First-principles data

With PBEsol, we obtain for Nb substituting for Fe in Co2FeSi (Fm-3m) (1 in 8) a density of states within about 0.4 eV of the Fermi level of 1.143 states/eV per atom, a net spin moment of the cell of 37.39 μB and a largest spin moment on one atom of 2.683 μB.

With r²SCAN+rVV10, we obtain for a neutral Ru-on-Al antisite in RuPdGaAl (Pmmm) (32-atom cell) a density of states within about 0.4 eV of the Fermi level of 0.398 states/eV per atom.

With r²SCAN, we obtain for cubic Au4In7Bi (P-43m) (remark: doubtful) a density of states within about 0.4 eV of the Fermi level of 0.293 states/eV per atom.

With PBEsol, we obtain for orthorhombic LuTi2Ir2 (Fmmm) a density of states within about 0.4 eV of the Fermi level of 0.846 states/eV per atom, a shear modulus (Hill average) of 36.61 GPa, a Young's modulus (Hill average) of 102.1 GPa, a Poisson's ratio (Hill average) of 0.394, a longitudinal speed of sound in a polycrystal of 4.222 km/s and a transverse speed of sound in a polycrystal of 1.763 km/s.

Calculations on substitutional As on the Si site (5-fold site) in tetragonal CaZn4Si3 (P4/mmm) (8.33% As-doped) with SCAN+rVV10 yield a density of states within about 0.4 eV of the Fermi level of 0.174 states/eV per atom.

With r²SCAN, we obtain for substitutional Zn on the Mn site in rhombohedral Ta2CrMn3 (R-3m) (16.7% Zn-doped) (remark: doubtful) a density of states within about 0.4 eV of the Fermi level of 0.800 states/eV per atom and a spin polarisation near the Fermi level of 13.78 %.

With HSE06, we obtain for substitutional Cd on the Cu site in hexagonal CaNi3CuB (P6/mmm) (1/6 substitution) a density of states within about 0.4 eV of the Fermi level of 0.255 states/eV per atom.

With PBEsol, we obtain for neutral Zn on the Si site in trigonal Y3PdZn3Si2 (P31m) (periodic cell with 27 atoms) a density of states within about 0.4 eV of the Fermi level of 0.477 states/eV per atom.

Calculations on orthorhombic ZrNiSi (Pnma) with MS-PBEl yield a density of states within about 0.4 eV of the Fermi level of 0.442 states/eV per atom.

With r²SCAN, we obtain for Ti3CrN4 (Pmmm) a density of states within about 0.4 eV of the Fermi level of 0.405 states/eV per atom, a spin polarisation near the Fermi level of 5.04 % and a largest spin moment on one atom of 2.365 μB.

Calculations on substitutional Sn on the Ga site in tetragonal LaRu2Ga2B (P4/mmm) (1/8 substitution) with r²SCAN+SOC yield a density of states within about 0.4 eV of the Fermi level of 0.316 states/eV per atom.

With mBEEF, we obtain for neutral interstitial B in tetragonal Ti4BTe2 (I4/m) (periodic cell with 28 atoms) a density of states within about 0.4 eV of the Fermi level of 0.666 states/eV per atom.